* In-Zn-O in the amorphous phase (In:Zn at. ratio 2:1), O atom (bonded to 4 In; 3.12 Å from the defect) at an O vacancy (charge 0; the missing O was bonded to 1 In and 2 Zn; nearest metals Zn at 1.7 Å, In at 1.8 Å, Zn at 2.4 Å, In at 3.5 Å and In at 3.5 Å): LAK on r²SCAN geometries (remark: such values missed their lab check; a learned potential made the glass; includes a lasting rearrangement of the glass) ¹⁷O quadrupole coupling constant (C_Q) 2.31 MHz